Computed values

Pt3Pd5Si8 [Pm], +3.6% shear strain between [001] and [010] / r²SCAN / mean nearest-neighbor separation: 2.425 Å / shortest bond length from Si to its first coordination sphere: 2.414 Å / distance from silicon to the furthest atom in its first coordination sphere: 2.901 Å